DFT results

compound, system, functional, remark, isotropic hyperfine constant A_iso of ¹¹⁵In [MHz], ¹¹⁵In hyperfine interaction along the principal axis of weakest coupling [MHz], middle eigenvalue of the In-115 hyperfine matrix (ordered by magnitude) [MHz], ¹¹⁵In A-tensor principal value (largest by absolute value) [MHz]
amorphous InGaZnO4 (cooled at 3 K/ps), "In atom (neighbours O at 2.19, 2.20, 2.22, 2.24 and 2.32 Å; nearest metal Zn at 3.05 Å; 1.97 Å from the defect) with the most spin in its sphere at an O vacancy (charge +1; the missing O was bonded to 2 In and 1 Ga; nearest metals In at 2.0 Å, Ga at 2.0 Å, In at 2.1 Å, Ga at 3.3 Å and Zn at 3.5 Å)", r²SCAN, not checked against measurements; a learned potential made the glass; it may ionize in a larger cell; this method's Ga and In couplings were 30 to 70% too small in two measured radicals; the isotropic part lacks core polarization; this form is never the stable one in HSE06, 3408, 3343, 3347, 3534